Simulation summary

[LDA] ζ-dimanganese nitride: density of states within about 0.4 eV of the Fermi level = 1.065 states/eV per atom, spin polarisation near the Fermi level = 8.47 %, largest spin moment on one atom = 1.657 μB [experiment: ordered moment 1.6 μB (orthorhombic, for Mn, 120 K)]
[PW91] rubidium tin bromide (Pm-3m, no. 221), at p = 2 GPa: shear modulus (Hill average) = 9.76 GPa, Young's modulus (Hill average) = 26.27 GPa, elastic constant C11 = 64.84 GPa, elastic constant C12 = 10.09 GPa, elastic constant C44 = 4.05 GPa, Poisson's ratio (Hill average) = 0.345
[HSE06@PBE] Sn2SO, free-standing 2D crystal (remark: doubtful): electron affinity = 3.38 eV
[PBE] CaMgAsBr (Pmm2), on the lattice of CaMgAsI: mean distance to the nearest neighbour = 2.746 Å, mean distance from the Br site to its 4 nearest neighbours = 3.106 Å
[PBE] NbW2Mo2 (Fmm2, no. 42), under biaxial strain of +1.5% in the (001) plane: density of states within about 0.2 eV of the Fermi level = 0.497 states/eV per atom, energy relative to the unstrained cell = 9.118 meV/atom, mean in-plane stress, positive in tension = 5.843 GPa
[PBEsol] Pb7S4Se3 (R-3m, no. 166), ordering with R-3m symmetry, 43% of pairs unlike: density = 8.049 g/cm³, mean distance to the nearest neighbour = 2.974 Å, lattice constant a = 4.230 Å, lattice constant c = 72.51 Å
[r2SCAN+rVV10] Mo4S6SeTe (P3m1): computed band gap = 0.26 eV
[LDA] tin monoxide (Pmn21, no. 31), under biaxial strain of -1.2% in the (010) plane: computed smallest direct gap = 1.814 eV [experiment: unstrained SnO (P4/nmm): smallest direct gap 2.27 eV]